Relaxed structures from a DFT study of interstitial O near the interface of amorphous La2O3 on amorphous SiO2

They can include metastable forms and reference structures, such as a clean host or a free molecule. Learned potentials proposed many of the starting structures, and made any amorphous part.

A periodic cell (La36O125Si35, charge +1, net moment 1 μB), relaxed in r2SCAN:
196
Lattice="11 0 0 0 11 0 0 0 26.0342" pbc="T T T"
O 4.659 5.752 0.038
La 4.944 10.423 0.05
Si 1.437 3.888 0.088
O 5.813 8.082 0.273
O 1.05 8.185 0.379
La 1.41 0.856 0.479
O 7.475 10.878 0.648
La 8.826 2.991 0.685
O 10.057 0.421 0.797
La 10.418 6.422 0.849
O 2.801 3.337 0.853
O 0.192 3.331 0.965
O 3.082 10.476 1.129
La 2.893 6.975 1.393
O 6.102 3.193 1.502
O 8.812 5.004 2.122
La 7.305 8.904 2.376
O 5.441 10.486 2.402
O 0.986 6.025 2.583
O 9.597 8.344 2.586
O 8.719 2.037 2.743
La 6.502 5.225 2.744
O 4.142 5.637 2.941
O 1.398 0.891 3.02
La 6.512 1.459 3.236
La 2.753 3.76 3.347
La 10.11 10.979 3.263
O 2.828 8.274 3.4
La 3.242 10.583 3.511
O 6.475 7.409 3.955
La 9.705 3.893 4.126
O 4.228 2.099 4.185
La 0.231 7.516 4.192
O 7.944 10.351 4.252
O 7.042 3.841 4.483
O 1.027 3.594 4.836
La 4.099 7.098 4.948
O 10.056 1.622 4.992
O 0.298 9.755 5.018
O 5.93 1.129 5.579
O 3.609 4.837 5.565
O 10.064 5.78 5.562
La 1.155 1.413 5.85
La 7.504 8.589 5.966
O 1.862 7.319 6.053
O 2.898 10.689 6.141
La 5.375 3.506 6.157
La 8.42 1.102 6.411
La 1.442 5.068 6.737
O 5.358 8.276 6.692
La 1.308 9.269 7.093
O 8.695 3.151 7.478
O 7.361 10.381 7.519
O 10.555 0.366 7.645
La 4.894 10.584 7.555
O 1.508 2.775 7.706
La 8.818 5.676 7.733
O 8.995 8.024 7.683
O 6.242 5.016 7.915
O 5.071 2.054 8.181
O 10.915 5.221 8.543
O 3.102 9.102 8.584
O 2.881 5.37 8.796
La 4.668 6.875 9.017
La 10.55 2.772 9.146
La 9.304 9.918 9.127
La 7.005 3.083 9.222
La 3.184 2.947 9.344
O 5.002 9.317 9.726
O 8.773 1.39 9.956
O 8.565 4.668 10.037
O 0.215 8.904 10.38
La 1.145 5.957 10.454
O 2.572 1.138 10.718
O 1.147 3.629 10.663
La 2.534 9.747 10.859
O 6.015 6.644 11.019
O 3.075 7.263 11.07
O 8.454 9.756 11.301
O 6.582 2.842 11.506
O 4.073 3.884 11.491
La 6.317 8.896 11.725
La 7.903 5.341 12.083
La 8.338 1.172 12.199
Si 5.317 3.309 12.391
O 6.201 0.214 12.596
La 2.047 2.517 12.56
O 10.648 6.331 12.587
La 10.189 8.806 12.623
O 4.366 10.174 12.573
La 4.128 6.175 12.816
O 0.033 1.526 12.981
O 1.413 9.686 13.035
O 4.608 2.093 13.232
O 8.788 3.417 13.204
O 1.863 5.04 13.173
O 5.831 4.569 13.262
O 8.118 7.601 13.323
Si 4.78 0.454 13.592
Si 0.519 5.686 13.809
O 5.637 7.692 13.856
O 9.451 10.763 13.905
O 3.134 0.434 14.193
Si 10.551 0.845 14.382
Si 1.994 10.297 14.416
Si 7.079 7.763 14.579
Si 9.391 3.555 14.688
O 10.644 4.616 14.674
O 0.955 6.927 14.843
O 5.584 0.3 15.013
O 0.777 0.099 15.177
O 9.899 2.102 15.24
O 2.56 9.004 15.261
O 7.276 9.223 15.262
O 3.478 6.418 15.432
O 8.196 4.129 15.651
O 7.38 6.642 15.723
Si 2.215 7.489 15.7
Si 6.553 10.474 15.982
O 5.588 4.833 16.228
Si 7.194 5.176 16.373
O 7.709 0.435 16.612
Si 4.176 5.489 16.632
O 3.056 4.379 17.017
O 5.605 9.906 17.157
O 2.043 7.511 17.314
O 0.968 2.857 17.737
O 4.395 6.502 17.878
Si 8.244 1.117 17.966
O 9.855 1.319 18.05
O 7.581 5.144 17.963
O 7.528 2.552 18.211
Si 2.376 3.501 18.196
Si 3.222 7.486 18.442
O 3.442 2.345 18.57
Si 10.723 2.513 18.724
Si 5.189 9.778 18.688
O 3.831 8.924 18.782
O 9.738 3.8 18.89
Si 8.116 3.913 18.874
O 7.858 0.201 19.226
O 4.88 0.233 19.341
O 1.967 4.389 19.503
O 6.427 9.047 19.477
Si 3.795 1.332 19.779
O 2.64 6.882 19.797
Si 7.635 9.914 20.129
O 0.305 2.116 20.197
O 2.453 0.58 20.278
O 7.602 4.04 20.41
O 9.063 9.179 20.362
Si 2.469 5.487 20.57
O 4.405 2.245 20.982
Si 1.108 1.013 21.076
O 3.883 4.912 21.115
O 0.111 10.763 21.202
O 0.353 8.165 21.289
Si 10.307 9.39 21.399
O 7.027 10.422 21.541
O 1.49 5.869 21.819
Si 4.406 3.591 21.866
Si 7.454 3.796 21.988
Si 1.376 7.43 22.308
O 2.915 8.015 22.267
O 5.885 3.881 22.424
O 1.621 1.578 22.516
O 7.978 2.318 22.468
O 8.202 4.963 22.807
O 9.645 9.441 22.865
Si 6.358 10.134 22.944
O 4.818 9.652 23.029
O 3.493 3.361 23.197
Si 3.945 8.338 23.448
O 6.358 0.543 23.762
Si 2.464 2.194 23.756
O 4.981 7.169 23.848
O 0.901 7.739 23.825
O 7.213 9.025 23.756
Si 7.581 1.644 23.897
O 9.043 7.125 24.012
Si 8.793 8.702 23.985
Si 8.39 5.652 24.252
O 8.832 0.841 24.578
O 1.382 2.96 24.724
O 3.394 1.327 24.764
O 3.136 8.684 24.836
O 1.032 10.326 24.789
O 7.083 2.762 24.917
O 6.962 5.921 25.016
Si 1.426 8.814 24.982
O 9.344 4.889 25.263
Si 5.623 6.805 25.318
O 9.174 9.283 25.45
La 4.918 3.475 25.627
O 1.47 5.462 25.912
Si 8.889 10.837 25.903

A periodic cell (La36O125Si35, charge +2), relaxed in r2SCAN:
196
Lattice="11 0 0 0 11 0 0 0 26.0342" pbc="T T T"
Si 1.411 3.877 0.064
O 4.623 5.776 0.071
O 5.766 8.113 0.282
O 0.967 8.191 0.337
La 1.386 0.84 0.448
O 7.456 10.838 0.562
La 8.77 2.96 0.739
O 10.012 0.446 0.81
O 2.783 3.326 0.815
La 10.409 6.388 0.83
O 0.164 3.333 0.952
O 3.094 10.439 1.081
La 2.864 7.097 1.358
O 6.085 3.26 1.539
O 8.826 4.994 2.156
La 7.302 9.015 2.437
O 5.456 10.602 2.438
O 0.979 6.119 2.556
La 6.498 5.328 2.712
O 9.599 8.446 2.655
O 8.631 2.028 2.852
O 4.155 5.782 2.943
O 1.332 0.847 2.953
La 2.777 3.902 3.245
La 10.097 0.015 3.27
La 6.392 1.587 3.399
O 2.752 8.337 3.402
La 3.244 10.622 3.421
O 6.481 7.489 3.987
O 3.989 2.212 4.172
La 9.692 3.93 4.153
La 0.255 7.588 4.187
O 7.965 10.306 4.393
O 6.946 3.99 4.495
O 1.051 3.746 4.784
La 4.106 7.181 4.937
O 10.217 1.685 5.02
O 0.313 9.823 5.093
La 1.392 1.575 5.621
O 10.02 5.82 5.604
O 3.636 5 5.651
O 6.276 1.313 5.819
La 7.576 8.476 6.018
O 1.852 7.418 6.117
O 3.056 10.715 6.06
La 5.343 3.497 6.154
La 8.541 0.97 6.383
La 1.457 5.151 6.716
O 5.448 8.145 6.792
La 1.404 9.458 7.056
La 5.08 10.764 7.385
O 1.624 2.791 7.619
O 8.766 3.037 7.577
O 7.453 10.312 7.627
La 8.82 5.579 7.767
O 10.7 0.225 7.865
O 8.928 7.898 7.872
O 6.21 4.927 8.028
O 5.032 2.016 8.276
O 10.924 5.16 8.561
O 3.392 9.226 8.712
O 2.888 5.425 8.866
La 4.834 6.766 8.865
La 10.664 2.587 9.055
La 9.308 9.833 9.219
La 7.069 2.941 9.26
La 3.215 3.015 9.34
O 4.626 9.397 9.518
O 8.899 1.358 10.072
O 8.497 4.623 10.095
La 1.04 5.953 10.406
O 0.23 8.839 10.562
O 1.112 3.671 10.685
O 2.443 1.231 10.752
O 3.214 7.152 10.935
O 6.104 6.725 11.014
La 2.512 9.938 10.957
O 8.378 9.81 11.439
O 6.484 2.386 11.546
O 4.124 3.793 11.524
La 6.211 8.84 11.829
O 3.683 8.088 11.975
La 8.022 5.408 12.1
La 8.483 1.163 12.267
Si 5.366 3.174 12.393
O 4.754 10.654 12.371
La 1.95 2.62 12.548
O 10.611 6.299 12.606
La 10.207 8.81 12.715
La 4.225 6.029 12.904
O 0.011 1.494 13.041
O 6.006 4.464 13.129
O 1.448 9.809 13.131
O 8.808 3.409 13.221
O 1.878 5.082 13.153
O 4.588 2.139 13.419
O 8.135 7.645 13.362
Si 4.704 0.522 13.708
Si 0.517 5.671 13.812
O 5.679 7.686 13.953
O 9.501 10.725 14.038
O 3.306 0.253 14.493
Si 10.588 0.833 14.479
O 6.081 0.306 14.577
Si 2.013 10.262 14.567
Si 9.409 3.534 14.71
O 10.698 4.55 14.66
Si 7.135 7.755 14.651
O 0.919 6.892 14.864
O 0.851 0.169 15.284
O 9.906 2.092 15.291
O 3.469 6.367 15.412
O 2.481 8.936 15.381
O 7.358 9.168 15.418
O 8.233 4.107 15.68
O 7.468 6.605 15.737
Si 2.186 7.398 15.744
Si 6.686 10.544 15.901
O 5.622 4.823 16.142
Si 7.224 5.154 16.386
Si 4.206 5.443 16.604
O 7.789 0.444 16.667
O 5.44 10.265 16.891
O 3.106 4.314 16.957
O 2.05 7.345 17.356
O 0.953 2.92 17.735
O 4.455 6.448 17.842
Si 8.274 1.163 18.031
O 7.563 5.16 17.978
O 9.882 1.356 18.104
O 7.541 2.596 18.199
Si 2.375 3.539 18.183
Si 3.302 7.459 18.406
Si 5.177 9.894 18.441
O 3.886 8.941 18.512
O 3.4 2.372 18.617
Si 10.74 2.567 18.759
O 9.736 3.838 18.933
Si 8.113 3.944 18.902
O 6.511 9.159 19.047
O 4.845 0.243 19.272
O 7.864 0.332 19.343
O 1.988 4.537 19.407
Si 3.765 1.317 19.785
O 2.849 6.958 19.846
Si 7.607 9.899 20
O 0.368 2.18 20.212
O 9.05 9.19 20.241
O 2.432 0.54 20.271
O 7.576 4.071 20.422
Si 2.53 5.542 20.546
O 4.394 2.189 21.006
Si 1.098 1.01 21.074
O 3.885 4.858 21.101
O 0.368 8.216 21.207
O 0.037 10.808 21.164
Si 10.272 9.402 21.313
O 6.84 10.11 21.405
O 1.511 5.929 21.756
Si 4.397 3.548 21.875
Si 7.443 3.818 22.002
Si 1.366 7.484 22.255
O 2.902 8.076 22.27
O 5.873 3.84 22.44
O 1.629 1.538 22.518
O 8.029 2.368 22.476
O 8.146 5.012 22.82
O 9.58 9.381 22.767
Si 6.347 10.058 22.904
O 3.477 3.35 23.202
O 4.796 9.664 23.159
Si 3.908 8.335 23.485
O 6.433 0.519 23.605
Si 2.46 2.172 23.757
O 0.847 7.767 23.762
O 7.212 8.992 23.762
Si 7.606 1.637 23.868
O 4.943 7.156 23.862
Si 8.798 8.682 23.962
O 9.048 7.106 24.085
Si 8.351 5.648 24.286
O 8.865 0.856 24.553
O 1.361 2.931 24.711
O 3.399 1.312 24.764
O 1.006 10.336 24.753
O 7.039 2.682 24.935
O 3.071 8.639 24.86
Si 1.366 8.815 24.945
O 6.924 5.927 25.055
O 9.276 4.835 25.285
Si 5.587 6.824 25.341
O 9.232 9.306 25.391
La 4.913 3.507 25.633
O 1.446 5.454 25.899
Si 8.893 10.838 25.863
La 4.968 10.469 26.031

A periodic cell (La36O125Si35, charge +1, net moment 1 μB), relaxed in r2SCAN:
196
Lattice="11 0 0 0 11 0 0 0 26.0342" pbc="T T T"
O 4.595 5.771 0.034
La 4.941 10.459 0.034
Si 1.386 3.888 0.069
O 5.748 8.105 0.273
O 0.963 8.2 0.346
La 1.367 0.858 0.468
O 7.438 10.832 0.569
La 8.747 2.973 0.747
O 10 0.433 0.812
O 2.76 3.343 0.82
O 0.146 3.309 0.94
La 10.365 6.429 0.864
O 3.065 10.463 1.098
La 2.842 7.053 1.37
O 6.096 3.251 1.531
O 8.803 4.985 2.162
La 7.28 8.983 2.436
O 5.429 10.568 2.437
O 0.943 6.108 2.567
O 9.567 8.363 2.598
O 8.626 2.026 2.839
La 6.484 5.302 2.752
O 4.131 5.742 2.931
O 1.32 0.878 2.96
La 10.076 0.019 3.277
La 2.756 3.842 3.284
La 6.382 1.546 3.411
O 2.759 8.316 3.393
La 3.209 10.622 3.46
O 6.457 7.469 3.993
O 4.04 2.178 4.107
La 9.671 3.91 4.167
La 0.231 7.576 4.196
O 7.95 10.283 4.362
O 6.96 3.983 4.522
O 1.02 3.687 4.816
La 4.075 7.145 4.938
O 10.154 1.658 5.027
O 0.315 9.825 5.024
O 3.609 4.935 5.616
O 10.013 5.803 5.601
La 1.303 1.515 5.706
O 6.276 1.328 5.798
La 7.539 8.49 6.025
O 1.838 7.372 6.075
O 3.025 10.714 6.071
La 5.337 3.457 6.173
La 8.482 0.982 6.418
La 1.442 5.128 6.715
O 5.398 8.159 6.787
La 1.38 9.412 7.077
O 8.746 3.052 7.584
O 7.434 10.282 7.615
La 4.998 10.625 7.555
O 1.596 2.792 7.65
O 10.688 0.243 7.83
La 8.796 5.577 7.762
O 8.934 7.901 7.844
O 6.222 4.93 8.029
O 5.032 2.004 8.301
O 10.907 5.164 8.556
O 3.124 9.311 8.633
O 2.874 5.455 8.866
La 4.827 6.839 8.916
La 10.639 2.626 9.083
La 9.306 9.831 9.207
La 3.216 3.034 9.342
La 7.044 2.958 9.278
O 5.088 9.274 9.693
O 8.886 1.352 10.058
O 8.517 4.612 10.106
La 1.038 5.989 10.387
O 0.219 8.785 10.537
O 2.482 1.242 10.748
O 1.118 3.686 10.691
La 2.608 9.922 10.896
O 3.209 7.161 10.961
O 6.099 6.651 11.073
O 8.429 9.81 11.435
O 4.153 3.784 11.526
O 6.491 2.359 11.565
La 6.215 8.86 11.768
O 3.677 8.084 12.013
La 8.026 5.409 12.111
La 8.492 1.148 12.259
Si 5.38 3.158 12.409
O 4.75 10.649 12.399
La 1.966 2.61 12.537
O 10.654 6.289 12.599
La 10.246 8.806 12.693
La 4.27 6.022 12.894
O 0.011 1.505 13.039
O 1.475 9.836 13.106
O 8.811 3.398 13.227
O 6.029 4.433 13.159
O 1.912 5.056 13.186
O 4.586 2.135 13.435
O 8.194 7.622 13.382
Si 4.707 0.52 13.728
Si 0.544 5.656 13.811
O 5.712 7.667 13.953
O 9.509 10.725 14.037
O 3.323 0.253 14.533
Si 10.595 0.834 14.473
O 6.094 0.319 14.591
Si 7.166 7.752 14.64
Si 2.024 10.267 14.551
Si 9.419 3.53 14.71
O 10.703 4.55 14.661
O 0.932 6.879 14.871
O 0.859 0.169 15.276
O 9.918 2.091 15.299
O 3.49 6.377 15.419
O 2.478 8.936 15.371
O 7.377 9.168 15.413
O 8.248 4.108 15.688
Si 2.199 7.399 15.737
O 7.486 6.614 15.752
Si 6.703 10.539 15.897
O 5.637 4.828 16.156
Si 7.242 5.162 16.387
Si 4.222 5.454 16.607
O 7.803 0.436 16.673
O 5.458 10.258 16.893
O 3.118 4.325 16.965
O 2.061 7.352 17.353
O 0.964 2.923 17.736
O 4.465 6.453 17.853
Si 8.286 1.164 18.029
O 7.578 5.164 17.983
O 9.894 1.353 18.113
O 7.556 2.598 18.193
Si 2.382 3.55 18.184
Si 3.308 7.463 18.405
Si 5.184 9.897 18.44
O 3.892 8.946 18.518
O 3.404 2.382 18.623
Si 10.751 2.569 18.759
O 9.748 3.84 18.934
Si 8.126 3.945 18.9
O 6.513 9.165 19.06
O 4.848 0.25 19.265
O 7.868 0.343 19.346
O 1.985 4.546 19.407
Si 3.77 1.323 19.785
O 2.848 6.965 19.845
Si 7.605 9.914 20.008
O 0.378 2.184 20.214
O 9.047 9.201 20.248
O 2.439 0.543 20.273
O 7.588 4.065 20.42
Si 2.527 5.551 20.547
O 4.4 2.193 21.006
Si 1.106 1.014 21.079
O 3.88 4.861 21.1
O 0.35 8.216 21.216
O 0.044 10.81 21.163
Si 10.267 9.412 21.321
O 6.838 10.137 21.409
O 1.507 5.938 21.758
Si 4.398 3.553 21.876
Si 7.447 3.814 22.001
Si 1.355 7.49 22.264
O 2.885 8.092 22.266
O 5.876 3.851 22.425
O 1.632 1.543 22.521
O 8.023 2.358 22.471
O 8.157 5.001 22.818
O 9.57 9.407 22.771
Si 6.33 10.076 22.905
O 4.778 9.679 23.135
O 3.478 3.352 23.2
Si 3.895 8.354 23.48
O 6.412 0.534 23.608
Si 2.456 2.183 23.765
O 4.929 7.173 23.845
O 0.84 7.775 23.77
O 7.195 9.007 23.755
Si 7.594 1.641 23.872
O 9.029 7.116 24.045
Si 8.781 8.692 23.956
Si 8.343 5.657 24.28
O 8.845 0.85 24.556
O 1.355 2.952 24.704
O 3.389 1.325 24.774
O 0.994 10.346 24.757
O 7.033 2.702 24.922
O 3.065 8.658 24.857
O 6.908 5.939 25.027
Si 1.358 8.827 24.957
O 9.262 4.864 25.296
Si 5.567 6.824 25.324
O 9.212 9.302 25.39
La 4.899 3.495 25.662
O 1.406 5.464 25.908
Si 8.874 10.834 25.871

A periodic cell (La36O125Si35, charge +1, net moment 1 μB), relaxed in r2SCAN:
196
Lattice="11 0 0 0 11 0 0 0 26.0342" pbc="T T T"
Si 1.391 3.886 0.064
O 4.617 5.753 0.052
La 4.921 10.448 0.056
O 5.752 8.093 0.281
O 0.954 8.185 0.368
La 1.356 0.861 0.474
O 7.427 10.833 0.571
La 8.738 2.966 0.745
O 9.988 0.438 0.809
O 2.756 3.337 0.827
O 0.14 3.319 0.925
La 10.367 6.397 0.864
O 3.047 10.469 1.116
La 2.845 7.027 1.38
O 6.121 3.225 1.516
O 8.795 4.973 2.166
La 7.27 8.962 2.429
O 5.414 10.546 2.445
O 0.947 6.077 2.572
O 9.553 8.345 2.598
La 6.468 5.277 2.744
O 8.623 2.017 2.831
O 4.118 5.702 2.935
O 1.307 0.896 2.955
La 10.068 0.011 3.275
La 2.708 3.803 3.305
La 6.377 1.519 3.405
O 2.784 8.302 3.391
La 3.173 10.628 3.482
O 6.453 7.447 3.987
O 4.069 2.176 4.075
La 9.63 3.886 4.191
La 0.209 7.546 4.183
O 7.938 10.274 4.362
O 6.957 3.951 4.512
O 0.98 3.639 4.86
La 4.074 7.119 4.93
O 10.102 1.619 5.03
O 0.357 9.806 4.982
O 3.579 4.899 5.601
O 10.003 5.804 5.595
O 6.24 1.296 5.812
La 1.215 1.483 5.812
O 1.84 7.339 6.046
La 7.522 8.507 6.014
O 3.005 10.73 6.108
La 5.312 3.448 6.151
La 8.443 1.006 6.442
La 1.428 5.107 6.726
O 5.386 8.186 6.781
La 1.373 9.356 7.037
O 8.748 3.109 7.535
O 7.419 10.283 7.641
La 4.988 10.625 7.56
O 1.527 2.8 7.724
O 10.712 0.243 7.756
La 8.815 5.635 7.755
O 9.02 7.965 7.778
O 6.222 4.949 7.998
O 4.997 2.011 8.286
O 10.922 5.239 8.573
O 3.118 9.156 8.59
O 2.883 5.419 8.847
La 4.724 6.864 8.937
La 9.376 9.866 9.144
La 10.559 2.773 9.158
La 7.002 3.018 9.215
La 3.183 2.989 9.366
O 4.995 9.291 9.752
O 8.813 1.364 10.032
O 8.597 4.594 10.059
La 1.149 6.057 10.419
O 0.314 8.795 10.508
O 1.132 3.688 10.709
O 2.559 1.18 10.811
La 2.583 9.762 10.834
O 6.085 6.623 10.992
O 3.115 7.341 11.139
O 8.556 9.728 11.37
O 6.616 2.892 11.562
O 4.08 3.884 11.57
La 6.404 8.818 11.636
O 6.033 0.225 11.846
La 7.966 5.299 12.068
La 8.349 1.133 12.216
Si 5.359 3.376 12.441
La 1.96 2.602 12.53
O 4.832 10.645 12.492
O 10.65 6.319 12.618
La 10.264 8.789 12.676
La 4.141 6.209 12.813
O 0.001 1.482 12.973
O 1.589 9.719 13.085
O 8.814 3.361 13.227
O 1.9 5.073 13.197
O 5.873 4.641 13.296
O 8.129 7.606 13.319
O 4.682 2.187 13.395
Si 4.787 0.638 13.831
Si 0.536 5.674 13.823
O 5.639 7.835 13.831
O 9.486 10.724 13.997
Si 10.58 0.834 14.406
O 3.359 0.254 14.467
Si 2.057 10.246 14.523
Si 7.085 7.773 14.561
O 6.12 0.411 14.706
Si 9.422 3.524 14.704
O 10.69 4.564 14.667
O 0.946 6.898 14.886
O 0.873 0.161 15.18
O 9.942 2.083 15.279
O 3.509 6.405 15.431
O 2.513 8.955 15.402
O 7.357 9.166 15.368
O 8.235 4.119 15.657
O 7.326 6.603 15.663
Si 2.209 7.412 15.761
Si 6.723 10.516 15.946
O 5.608 4.756 16.216
Si 7.204 5.153 16.354
Si 4.207 5.439 16.609
O 7.831 0.364 16.754
O 3.068 4.338 16.949
O 5.451 10.216 16.897
O 2.061 7.367 17.373
O 0.967 2.894 17.751
O 7.601 5.18 17.941
O 4.45 6.429 17.868
Si 8.292 1.159 18.081
O 9.9 1.34 18.154
O 7.571 2.604 18.172
Si 2.373 3.554 18.186
Si 3.309 7.45 18.428
Si 5.188 9.887 18.455
O 3.424 2.407 18.618
O 3.908 8.926 18.556
Si 10.754 2.567 18.781
O 9.758 3.847 18.918
Si 8.135 3.962 18.872
O 6.539 9.186 19.053
O 4.845 0.256 19.249
O 7.857 0.385 19.423
O 1.966 4.548 19.408
Si 3.773 1.334 19.775
O 2.837 6.957 19.864
Si 7.606 9.928 20.034
O 2.434 0.562 20.25
O 0.371 2.199 20.244
O 9.052 9.22 20.257
O 7.6 4.077 20.395
Si 2.507 5.542 20.56
O 4.407 2.187 21.003
Si 1.112 1.019 21.085
O 3.857 4.845 21.105
O 0.343 8.214 21.236
O 0.058 10.81 21.172
Si 10.269 9.419 21.336
O 6.808 10.096 21.422
O 1.491 5.931 21.771
Si 4.404 3.546 21.874
Si 7.458 3.819 21.978
Si 1.345 7.484 22.284
O 2.876 8.084 22.288
O 5.886 3.864 22.396
O 1.656 1.53 22.525
O 8.023 2.359 22.453
O 8.169 5.002 22.801
O 9.56 9.419 22.78
Si 6.316 10.069 22.925
O 3.505 3.333 23.209
O 4.766 9.674 23.169
Si 3.884 8.344 23.503
O 6.405 0.54 23.594
Si 2.471 2.172 23.773
O 0.829 7.766 23.79
O 7.189 9.008 23.774
Si 7.59 1.645 23.857
O 4.918 7.161 23.858
O 9.029 7.118 24.034
Si 8.776 8.694 23.964
Si 8.348 5.655 24.267
O 8.832 0.847 24.552
O 1.367 2.95 24.698
O 3.394 1.313 24.789
O 0.99 10.334 24.772
O 7.032 2.713 24.901
O 3.056 8.641 24.882
O 6.914 5.938 25.013
Si 1.349 8.815 24.981
O 9.265 4.86 25.283
Si 5.573 6.812 25.331
O 9.206 9.302 25.398
La 4.899 3.477 25.672
O 1.417 5.462 25.899
Si 8.862 10.835 25.871

A periodic cell (La36O125Si35), relaxed in r2SCAN:
196
Lattice="11 0 0 0 11 0 0 0 26.0342" pbc="T T T"
O 4.626 5.796 0.038
La 4.927 10.486 0.024
Si 1.414 3.875 0.055
O 5.772 8.133 0.241
O 0.956 8.18 0.305
La 1.367 0.846 0.48
O 7.447 10.841 0.523
O 10.004 0.429 0.827
La 8.744 2.978 0.76
O 2.778 3.336 0.83
O 0.16 3.277 0.892
La 10.353 6.419 0.872
O 3.044 10.424 1.088
La 2.824 7.062 1.371
O 6.127 3.279 1.519
O 8.816 4.96 2.167
La 7.269 9.014 2.401
O 5.413 10.619 2.396
O 9.518 8.251 2.544
O 0.938 6.092 2.561
La 6.474 5.361 2.745
O 8.624 2.044 2.866
O 4.1 5.737 2.932
O 1.318 0.856 2.963
La 10.066 0.042 3.303
La 2.719 3.867 3.297
La 6.366 1.577 3.409
O 2.68 8.318 3.39
La 3.21 10.616 3.47
O 6.375 7.52 3.946
O 3.989 2.194 4.145
La 9.628 3.905 4.213
La 0.164 7.538 4.21
O 7.897 10.313 4.287
O 6.937 4.098 4.514
O 1.004 3.708 4.851
La 3.971 7.151 4.954
O 0.11 9.76 5.034
O 10.2 1.655 5.055
O 10.004 5.774 5.639
O 6.365 1.498 5.73
La 1.358 1.57 5.744
O 3.538 4.942 5.656
La 7.401 8.519 5.988
O 2.911 10.67 5.995
O 1.751 7.36 6.121
La 5.31 3.488 6.183
La 8.48 0.985 6.416
O 5.223 8.196 6.73
La 1.379 5.121 6.788
La 1.209 9.437 7.079
O 7.318 10.31 7.495
O 8.731 3.04 7.597
O 1.488 2.734 7.776
La 8.732 5.553 7.796
O 8.724 7.873 7.796
La 4.846 10.48 7.762
O 10.505 0.178 8.018
O 6.239 4.955 7.992
O 4.897 2.035 8.316
O 10.859 5.171 8.649
O 2.796 9.845 8.736
La 4.912 6.785 8.938
O 2.792 5.363 8.951
La 10.42 2.557 9.213
La 8.942 9.805 9.219
La 6.953 2.884 9.302
La 3.123 3.058 9.426
O 5.641 8.925 9.505
O 8.553 1.321 10.073
O 8.484 4.554 10.111
La 0.933 5.953 10.449
O 10.982 8.573 10.473
O 1.086 3.5 10.761
O 3.062 7.404 10.802
La 1.975 9.777 10.803
O 5.91 6.459 11.139
O 3.034 1.091 11.407
O 8.294 9.787 11.5
O 6.404 2.877 11.627
O 3.92 3.976 11.631
La 6.149 8.823 11.7
O 3.621 8.362 11.784
O 5.499 0.108 11.963
La 7.814 5.208 12.14
La 7.911 1 12.523
Si 5.159 3.381 12.519
Si 4.155 0.709 12.556
O 10.436 6.257 12.713
La 9.929 8.692 12.739
O 0.158 1.363 12.847
La 1.82 2.879 12.794
La 4.127 6.252 12.833
O 1.806 5.303 13.042
O 1.191 9.347 13.076
O 8.8 3.256 13.233
O 4.416 2.148 13.343
O 7.94 7.475 13.298
O 5.707 4.582 13.432
O 3.373 10.749 13.628
Si 0.452 5.709 13.838
O 5.535 7.749 14.045
O 9.589 10.661 13.997
Si 2.054 10.017 14.247
Si 10.727 0.741 14.287
O 6.823 0.5 14.52
O 10.851 4.361 14.542
Si 7.027 7.712 14.639
Si 9.496 3.403 14.667
O 1.101 0.129 14.996
O 0.881 6.785 15.015
O 10.111 1.987 15.194
O 2.572 8.817 15.224
O 3.491 6.261 15.391
O 7.461 9.071 15.405
O 8.396 4.072 15.675
O 7.409 6.518 15.685
Si 2.238 7.327 15.735
Si 7 10.592 15.799
O 5.71 4.657 16.216
Si 7.301 5.069 16.358
Si 4.298 5.354 16.55
O 5.636 10.424 16.73
O 8.107 0.189 16.865
O 3.173 4.245 16.904
O 2.174 7.373 17.351
O 1.034 2.921 17.765
O 4.558 6.383 17.771
O 7.69 5.113 17.945
Si 8.446 1.091 18.133
O 7.718 2.544 18.15
Si 2.454 3.559 18.175
Si 5.339 9.972 18.241
O 10.05 1.305 18.259
Si 3.482 7.469 18.332
O 4.1 8.939 18.311
O 3.463 2.41 18.67
Si 10.866 2.57 18.835
Si 8.224 3.904 18.88
O 6.668 9.257 18.89
O 9.846 3.827 18.991
O 4.918 0.253 19.157
O 2.079 4.651 19.32
O 7.96 0.427 19.53
Si 3.859 1.293 19.763
O 3.088 7.012 19.816
Si 7.662 9.92 19.985
O 9.109 9.206 20.222
O 2.534 0.503 20.265
O 0.547 2.234 20.279
O 7.643 4.041 20.386
Si 2.665 5.601 20.486
O 4.501 2.132 21.005
Si 1.216 0.992 21.09
O 3.95 4.805 21.056
O 0.107 10.828 21.142
O 0.416 8.241 21.17
Si 10.323 9.428 21.292
O 6.795 9.951 21.349
O 1.631 5.995 21.681
Si 4.473 3.509 21.85
Si 7.515 3.832 21.974
Si 1.429 7.53 22.216
O 2.941 8.171 22.24
O 5.945 3.837 22.398
O 1.747 1.463 22.547
O 8.134 2.412 22.483
O 9.624 9.402 22.743
O 8.188 5.055 22.776
Si 6.38 10.049 22.873
O 3.556 3.317 23.178
O 4.828 9.708 23.196
O 6.518 0.539 23.474
Si 3.928 8.382 23.482
O 0.891 7.781 23.719
O 7.252 9 23.739
Si 7.654 1.655 23.844
Si 2.538 2.16 23.775
O 4.941 7.177 23.826
Si 8.837 8.698 23.94
O 9.086 7.123 24.059
Si 8.367 5.673 24.259
O 8.898 0.875 24.554
O 1.427 2.944 24.682
O 1.018 10.346 24.743
O 3.467 1.323 24.806
O 7.031 2.671 24.907
O 3.082 8.658 24.852
Si 1.376 8.823 24.933
O 6.928 5.963 24.994
O 9.255 4.847 25.276
Si 5.587 6.844 25.309
O 9.258 9.325 25.367
La 4.924 3.514 25.676
O 1.426 5.451 25.9
Si 8.896 10.846 25.857
